Computed values

InAlPAs(010) surface (space group Cm) (6.1 Å film) was studied in DFT-HSE06, where its VBM depth below vacuum equals 5.7 eV.

A sheet of Ac2SiBr2 was studied in DFT-r2SCAN, where its VBM depth below vacuum equals 4.7 eV.